low-density amorphous InGaZnO4 (4.75 g/cm³), O atom (bonded to 3 In; 3.77 Å from the defect) at interstitial H (charge -1; as a hydroxyl; nearest metals Zn at 2.6 Å, In at 2.8 Å, In at 2.8 Å, Zn at 2.9 Å and Zn at 3.1 Å)
functional: LAK on r²SCAN geometries
remark: such values missed their lab check; a learned potential made the glass; it may ionize in a larger cell; metals trap two of the electrons, and in HSE06 such forms are almost never as stable as charge +1
¹⁷O QCC (C_Q): 5.50 MHz

clean TiN(100) surface, reaction Mo(NtBu)2(NMe2)2 → Mo(NtBu)2(NMe2)* + NMe2* (Mo(NtBu)2(NMe2)2 = bis(tert-butylimido)bis(dimethylamido)molybdenum) at a full inhibitor layer of butanal (bound by butanal → C4H7O* + ½ H2; 5.6 per nm²), less one molecule per cell,, A = 1.78 nm², P = 10 Pa
functional: transition-state theory on optB88-vdW//r²SCAN+rVV10
remark: not checked against measurements; an unconfirmed saddle; with estimated vibrations
log10(k/s⁻¹) from the adsorbed state at 250 °C: -13.2

CH2CHCH adsorbed on the Ru(0001) surface
functional: r²SCAN+rVV10//rev-vdW-DF2
remark: the same calculation in rev-vdW-DF2 missed its lab check
ΔE_form (ref. CH4(g) and H2(g)): 2.02 eV

scandium trialuminide [Pm-3m, No. 221], La_Sc center
functional: optB86b-vdW on r²SCAN geometries
remark: not checked against measurements
E_sol(La), μ_La = E_bulk(La), μ_Sc = E_bulk(Sc): 1.19 eV

the reaction SiCl3F* → SiCl2F* + Cl* on Si-terminated IrSi(011) (axes b < a < c)
functional: harmonic transition-state theory on RPBE//rev-vdW-DF2
remark: the reactant is unbound in this method, so this means little
log10(k_1/s⁻¹), forward step, T = 200 °C: 0.9
log10(k_1/s⁻¹), forward step, T = 300 °C: 2.9
log10(k_1/s⁻¹), forward step, T = 400 °C: 4.3

amorphous Al2O3 with 7.2 OH per nm², reaction O-H* + SiHCl3 → O-SiHCl2* + HCl, 1.11 nm² cell, gas at 10 Pa
functional: transition-state theory on r²SCAN+rVV10
remark: not checked against measurements; one patch of a glass that a learned potential made; other bonds change too; the slab has a lower form
Arrhenius-form activation energy for release of the gaseous product from the surface at 250 °C: 0.36 eV
log10 of the pre-exponential factor for product desorption in s⁻¹ at 250 °C: 14.7
log10 of the desorption rate constant of the gaseous product in s⁻¹ at 250 °C: 11.2

niobium [Im-3m, No. 229], unsupported (110) film with a thickness of 2.35 nm, made, number of atomic layers: 10, T: 300 K, transport axis: [001]
functional: PBEsol on rescaled r²SCAN geometries
remark: not checked against measurements
ballistic conductance divided by width (G_b/W): 51.6 G₀/nm
Sharvin conductance per unit cross section G_Sh/A: 1.72 ×10¹⁵ S/m²
ballistic conductance per unit area normalised by its bulk value: 0.872
conductivity ratio σ/σ_bulk assuming equal, constant relaxation times: 0.797

free-standing (010) slab of polar orthorhombic (Pca21) Hf0.5Zr0.5O2 with 6 cation layers, both faces modified, each with 1 × (2 Cl replacing one O) per 27 Å² cell, Hf and Zr occupying alternate planes, polar along c
functional: r²SCAN+rVV10
remark: not checked against measurements; the k-mesh can miss a band edge
mean ionization potential (IP) of the top and bottom surfaces: 7.77 eV
electron affinity averaged over both surfaces: 4.34 eV
calculated bandgap energy (counting any surface states): 3.43 eV

non-crystalline In–Ga–Zn oxide with [In]:[Ga]:[Zn] = 3:2:1, In atom (bonded to 5 O at 2.06 to 2.30 Å), defect-free, melt-quenched sample 2
functional: LAK on r²SCAN geometries
remark: such values missed their lab check, which had only other elements; a learned potential made the glass
¹¹⁵In NQCC (C_Q): 340 MHz

SiH3⁻ + ZnH fragmentation channel in DEA to gaseous ZnH(SiH3)
functional: r²SCAN-D4//ωB97X-D3(BJ)
remark: not checked against measurements
E_th (thermochemical, 0 K): 1.49 eV

monoclinic ZrO2 [P21/c], interstitial H, net spin 0 μB at charge +1 and 1 μB at charge 0
functional: HISS
remark: one charge is never the lowest (negative U); the host also self-traps holes; such values missed their lab check
full width at half maximum of the emission band at 0 K for hole capture at charge 0: 0.57 eV

dried amorphous SiO2, with strained, exposed Si and 1.4 free OH per nm², surface Si atom (bonded to 4 O, and to Cl of the adsorbate; 1.5 Å below the adsorbate-free surface's top heavy atom) beside intact adsorbed MoOCl4, coverage 0.69 per nm²
functional: r²SCAN on r²SCAN+rVV10 geometries
remark: one small patch, and a learned potential made the glass; the surface is metastable, as it has a lower form; at best metastable, as a reacted form is lower
Q_Bader of Si (ground state): 3.18 e
Si Bader charge (core-hole state, incl. hole charge): 3.15 e